DFT-PBE predicts that Li4Zn4As3P [P-43m] has a unit-cell parameter a of 5.917 Å.